Calculated properties

low-density amorphous structure of InGaZnO$_4$ at 5.53 grams per cubic centimetre, Ga atom (bonded to 4 O; 3.97 Å from the defect) at an O vacancy (charge 0; the missing O was bonded to 1 In, 1 Ga and 1 Zn; nearest metals Zn at 2.2 Å, In at 2.2 Å, Ga at 2.6 Å, Zn at 3.2 Å and Zn at 3.3 Å)
functional: r2SCAN meta-GGA
remark: such values missed their lab check; a learned potential made the glass; it may ionize in a larger cell
NQCC C_Q for Ga-71: 17.6 MHz
EFG asymmetry parameter η: 0.66

the Sc vacancy on Sc/Si-terminated CrB-type ScSi(001), ideal cut
functional: RPBE + transition-state theory with r2SCAN vibrations
remark: the same calculation in r2SCAN missed its lab check on pure metals' adatoms; a lower path may exist
log10 of the defect diffusion coefficient in cm²/s at 300 °C perpendicular to [100]: -23.5
log10(δD_s / cm³ s⁻¹) at 100 °C across [100], stoichiometric crystal: -56.7
log10(δD_s / cm³ s⁻¹) at 300 °C across [100], stoichiometric crystal: -39.9
log10(δD_s / cm³ s⁻¹) at 400 °C across [100], stoichiometric crystal: -35.3

the gas-phase dissociative electron attachment e⁻ + SnH(OH)2 → Sn(OH)2⁻ + H
functional: B2GP-PLYP-D3(BJ)//ωB97X-D3(BJ)
remark: not checked against measurements
thermochemical threshold E$_{th}$(0 K): 0.29 eV

gaseous VMe2⁺, quintet, rearranged, cation of: dimethylvanadium
functional: ωB97X-D3(BJ)
shortest vanadium–carbon distance: 2.431 Å

Cu(111) slab with a single Al-for-Cu substitution at 2.1 Å depth
functional: r2SCAN+rVV10 on rescaled rev-vdW-DF2 geometries
remark: the same calculation in rev-vdW-DF2 missed its lab check on pure metals
Al-for-Cu substitution energy vs. solid aluminum and copper: -0.66 eV
impurity segregation energy, E(this site) − E(same site type 4.1 Å deep): 0.06 eV

dissociation of adsorbed SiH$_2$OC(CH$_3$)(CHC(CH$_3$)(O)) into adsorbed SiHOC(CH$_3$)(CHC(CH$_3$)(O)) and an adsorbed H atom on the (0001) surface of Co
functional: r2SCAN+rVV10//rev-vdW-DF2
remark: not checked against measurements
ΔE$_{rxn}$ (species adsorbed separately): -0.21 eV

subsurface chlorine occupying an interstitial position in Al-terminated RuAl(100), 1.4 chlorine atoms per nm², in the most stable of the sites lying 2.15 to 4.3 Å under the surface
functional: RPBE on rescaled rev-vdW-DF2 geometries
remark: the same calculation in rev-vdW-DF2 missed its lab check on pure metals
reaction energy for HCl(g) → Cl(absorbed) + ½ H$_2$(g) (negative if exothermic): 5.97 eV
ΔE relative to on-surface Cl: 7.65 eV

cerium-doped ZrO$_2$ in the polar Pca2_1 phase, Ce on 6.25% of cation sites, film orientation (001), biaxial strain +2%, alloy model: one Zr$_{30}$Ce$_2$O$_{64}$ SQS, domain state: single, tensor axes: 1 = long axis, 3 = P direction from the fluorite reference
functional: r2SCAN meta-GGA
remark: not checked against measurements
elastic stiffness coefficient c44 (Voigt notation): 77 GPa
elastic stiffness coefficient c55 (Voigt notation): 54 GPa
elastic stiffness coefficient c66 (Voigt notation): 87 GPa

gaseous SnBr4, name: tin tetrabromide
functional: ωB97X-D3(BJ)
ZPVE: 0.095 eV
lowest harmonic vibrational frequency: 60 1/cm
highest harmonic frequency: 303 1/cm

AlN(0001) slab with a mixed top termination of 75% Al–NH$_2$ and 25% Al–NH$_3$, surface N atom (bonded to 2 H, and to Si of the adsorbate; donating an H bond to N; 3.0 Å above the adsorbate-free surface's top heavy atom) beside reacted SiCl4 (split into Cl3H2NSi (with NH2 from the slab, with no bond to the surface) and Cl (on Al)), adsorbate coverage of 1.00 per nm²
functional: r2SCAN+rVV10
remark: the slab has an unscreened polarization field; other products may be lower
d$_{min}$(N–H): 1.01 Å
longest N-H bond distance: 1.02 Å
distance from surface N to the bonded Si atom of the adsorbate: 1.67 Å
d(H···N) of the donated H-bond: 2.16 Å

the intermediate in the aqueous cleavage of the Si-O bond of Si(OH)3-OSiF3 (a cluster model of SiO2) by acid hydrolysis with H3O⁺, 3 further explicit waters, etchant at 1 mol/L, associative path; at this point: adduct
functional: ωB97M-V/SMD//B3LYP-D4
Si–O(leaving group) Wiberg bond index: 0.55
partial charge on the central Si from IAO population analysis: 1.91 e
IAO atomic charge on the departing O atom: -1.03 e

amorphous In-Ga-Zn oxide (In:Ga:Zn = 5:1:6), O atom (of a hydroxyl; neighbours Zn at 2.05 Å (which has 4 O), In at 2.37 Å (5 O), In at 2.41 Å (6 O); H at 0.970 Å; 0.97 Å from the defect) at interstitial H (charge -1; as a hydroxyl; nearest metals Zn at 2.4 Å, Zn at 2.5 Å, In at 2.6 Å, In at 2.6 Å and In at 3.1 Å)
functional: r2SCAN ΔSCF
remark: a learned potential made the glass; it may ionize in a larger cell; metals trap two of the electrons, and in HSE06 such forms are almost never as stable as charge +1; includes a lasting rearrangement of the glass; without the cell's charged background, about 0.2 eV higher per unit of positive charge
XPS chemical shift ΔE$_b$ of the O 1s level relative to its mean in the defect-free film: 1.15 eV

amorphous TiO2 with 4.1 OH per nm², reaction O-H* + MoO2Cl2 → O-MoO2Cl* + HCl at a full inhibitor layer of trimethoxy(propyl)silane (bound by Si(nPr)(OMe)3 + H* → SiC5H13O2* + CH4O; 2.0 per nm²), 1.46 nm² cell
functional: rev-vdW-DF2//r2SCAN+rVV10
remark: not checked against measurements; from a constrained structure, not a true saddle; one patch of a glass that a learned potential made; the products lie above the transition state
TS energy relative to separated reactants: -0.54 eV
shift of the transition-state energy by the inhibitor, inhibited less uninhibited surface, each at its best site: 0.08 eV

Si3Ge (P-4m2) with P on 2.08% of the Si sites (7.5×10²⁰ cm⁻³), ordered alloy, periodic array of neutral dopants, site beside 4 Si, at the undoped r2SCAN lattice, site symmetry -42m, no spin-orbit coupling
functional: TASK on r2SCAN geometries
remark: not checked against measurements; another form is close in energy, and other methods may prefer it
energy of the conduction valley at 0.33 of the way from Γ to Z relative to the band edge (undoped host): 0.254 eV
change on doping in the energy of the conduction valley at 0.33 of the way from Γ to Z relative to the band edge: -0.024 eV

Σ99 (771)[1-10] symmetric tilt grain boundary in fcc Rh
functional: LAK + Landauer transport
remark: the same calculation in r2SCAN missed its lab check; a lower structure may exist
specific resistance: 0.362 fΩ m²
mean electron reflectivity: 45.9 %
G/A (Landauer): 1.266 ×10¹⁵ S/m²

zinc monoselenide, Zr dopant on a Zn site (ZrZn)
functional: HSE06 hybrid DFT
Zr–Se nearest-neighbour bond length for charge +2: 2.54 Å
displacement of Zr from the lattice site in charge state +2: 0.09 Å
Zr–Se nearest-neighbour bond length for charge +1: 2.59 Å
displacement of Zr from the lattice site in charge state +1: 0.08 Å

Si(OEt)4 adsorbed on Si(100)-(2×1), with one H on each dimer atom, coverage 0.85 per nm², intact
functional: HSE06-D3//r2SCAN+rVV10
remark: not checked against measurements
adsorption energy, defined as E(adsorbate/surface) − E(surface) − E(free adsorbate): -0.71 eV

a-In–Ga–Zn–O with cation ratio In:Ga:Zn = 2:1:2, O atom (bonded to 1 Ga and 3 Zn; 3.46 Å from the defect) at an O vacancy holding two H (charge +2; as one H on metal and a hydroxyl; the missing O was bonded to 3 In and 1 Ga; nearest metals Ga at 1.8 Å, In at 2.3 Å, In at 2.5 Å, In at 2.5 Å and Ga at 3.6 Å)
functional: r2SCAN meta-GGA
remark: not checked against measurements; a learned potential made the glass; without the cell's charged background, about 0.2 eV higher per unit of positive charge; with the core hole its sign may differ
initial-state O 1s core-level shift (CLS) from the mean O binding energy in the defect-free film: -0.14 eV
initial-state oxygen 1s core-electron binding energy minus that of the same atom without the defect: 0.01 eV

YCoIn$_5$ (P4/mmm), relaxed using the r2SCAN functional
functional: r2SCAN + SOC
ballistic-limit conductance per cross-sectional area, current crossing the (001) plane: 0.294 ×10¹⁵ S/m²
ballistic-limit conductance per cross-sectional area, current crossing the (100) plane: 0.398 ×10¹⁵ S/m²
ballistic-limit conductance per cross-sectional area, current crossing the (110) plane: 0.436 ×10¹⁵ S/m²
ballistic-limit conductance per cross-sectional area, current crossing the (101) plane: 0.391 ×10¹⁵ S/m²
ballistic-limit conductance per cross-sectional area, current crossing the (111) plane: 0.416 ×10¹⁵ S/m²

amorphous GaZnO_x (Ga/Zn = 1/1), O atom (bonded to 1 Ga and 3 Zn; 2.90 Å from the defect) at interstitial H (charge -1; as H on metal; nearest metals Ga at 1.6 Å, Ga at 2.2 Å, Ga at 3.0 Å, Zn at 3.1 Å and Zn at 3.3 Å)
functional: r2SCAN meta-GGA
remark: not checked against measurements; a learned potential made the glass; usually not the lowest form at this charge; without the cell's charged background, about 0.2 eV higher per unit of positive charge; with the core hole its sign may differ
initial-state O 1s core-level shift (CLS) from the mean O binding energy in the defect-free film: 0.17 eV
initial-state oxygen 1s core-electron binding energy minus that of the same atom without the defect: -0.03 eV

neutral aqueous hydrolysis of Ga(OH)$_2$(H$_2$O)–AsH$_2$ (a cluster mimicking GaAs) at the Ga–As bond, hydrolysis in pure H₂O, 3 explicit waters in addition to the reactants
functional: ωB97M-V/C-PCM//B3LYP-D4
remark: this method missed its lab check; no saddle was found, so a constrained structure stands in for it; includes the metal's uptake of water; the metal may hold too few waters
Gibbs energy at 25 °C of the second transition state, where the gallium–arsenic bond breaks, referenced to infinitely separated reactants: 92.0 kJ/mol

a free-standing (100) film of 6 cation layers cut from polar orthorhombic (Pca21) HfO2, polar axis c, with 1 × (3 O replaced by 2 N) on each face per 25 Å² cell
functional: r2SCAN+rVV10
remark: not checked against measurements
average Bader charge per cation in cation layer 1 from each surface, both sides averaged: 2.44 e
average Bader charge per cation in cation layer 2 from each surface, both sides averaged: 2.53 e
average Bader charge per cation in cation layer 3 from each surface, both sides averaged: 2.66 e

gas-phase dissociative electron attachment e⁻ + Mo(C4H6)(CO)3 → Mo(CO)3⁻ + 1,3-C4H6, ligand: butadiene
functional: PBE0-D3(BJ)//ωB97X-D3(BJ)
remark: not checked against measurements
thermochemical threshold E$_{th}$(0 K): 1.05 eV

Si–O bond cleavage in Si(OH)$_3$-OSiH$_3$ (SiO$_2$ cluster model) by HF with H$_3$PO$_4$ in aqueous solution, extra explicit H2O: 3, etchant: 1 mol/L, preassociated, mechanism: associative
functional: ωB97M-V/C-PCM//B3LYP-D4
remark: this method missed its lab check
Δ‡G at 25 °C (greatest increase from the reactants or any preceding local minimum): 58.6 kJ/mol
log10 k (Eyring, per bond, k in s⁻¹, 25 °C, 1 M preassociated etchant): 2.5

tetragonal (P42/nmc) ZrO$_2$:Sr with Sr at a cation-site fraction of 3.12% and compensating V_O at an O-site fraction of 1.56%, Zr$_{31}$SrO$_{63}$ SQS supercell, one configuration, matched to the polar phase's (001) plane at -3% biaxial strain, own lowest-energy orientation
functional: r2SCAN+rVV10
calculated density: 6.158 g/cm^3
effective polar-mode frequency: 234 1/cm

reaction Ru(tmm)(CO)3* + O* → Ru(tmm)(CO)2* + CO2* on Ru(0001) precovered with 5.0 O per nm², 1.59 nm² cell, tmm: trimethylenemethane
functional: optB88-vdW//rev-vdW-DF2
remark: the same calculation in rev-vdW-DF2 missed its lab check on clean surfaces' barriers
reaction barrier referenced to the separately adsorbed reactants: 1.32 eV

splitting of surface-bound MoOCl$_4$ into adsorbed MoOCl$_3$ and one chlorine adatom on the silicon-terminated (112) face of tetragonal MoSi$_2$ precovered with 12.1 oxygen atoms per square nanometer, A = 1.24 nm²
functional: harmonic transition-state theory on RPBE//rev-vdW-DF2
remark: the surface itself rearranges; an adsorbed state may be short-lived; it may split as it lands; the layer has a lower arrangement that the search missed; may include a further rebuilding of the surface
log10 of the forward rate constant in s⁻¹ at 200 °C: 10.3
log10 of the forward rate constant in s⁻¹ at 300 °C: 11.1
log10 of the forward rate constant in s⁻¹ at 400 °C: 11.6

Au (Fm-3m), free-standing 2.38 nm thick (111) film, 10 atomic layers
functional: PBEsol on rescaled r2SCAN geometries
electronic density of states at the Fermi energy, N(E$_F$): 0.293 states/(eV atom)

amorphous Ta$_2$N with one Ta atom replaced by Bi, mean of the per-site values
functional: RPBE on r2SCAN geometries
remark: not checked against measurements; a learned potential made the glass; only 1 site gave a value; sites were chosen for an easy hop of the host's atom
activation barrier for a jump into an adjacent vacant Ta site: 0.89 eV

Mo(110) slab with a single Ti-for-Mo substitution at 4.4 Å depth
functional: r2SCAN+rVV10 on rescaled rev-vdW-DF2 geometries
remark: the same calculation in rev-vdW-DF2 missed its lab check on pure metals
Ti-for-Mo substitution energy vs. solid titanium and molybdenum: -0.93 eV

cristobalite-like germanium(IV) selenide (I-42d), H dopant on a Se site (HSe)
functional: r2SCAN+rVV10
H–Ge nearest-neighbour bond length for charge +1: 1.54 Å
displacement of H from the lattice site in charge state +1: 0.79 Å
H–Ge nearest-neighbour bond length for charge 0: 1.80 Å
displacement of H from the lattice site in charge state 0: 0.95 Å
H–Ge nearest-neighbour bond length for charge -1: 1.55 Å
displacement of H from the lattice site in charge state -1: 0.89 Å

undercoordinated Si atom with three O neighbours near the interface in model 2 of SiO$_2$ on Si(001), 2.6 Å into the amorphous SiO2 from interface 1, total charge 0, reaction: Si• + NH3 → Si-NH2 + H
functional: RPBE
remark: one path at one site in one model; the released atom ends up bonded, not free; an end point may not be fully relaxed; a higher saddle may be missing; more than one step, with one saddle converged; not checked against measurements
saddle-point energy relative to the neutral dangling bond and NH$_3$ at infinite separation: 1.48 eV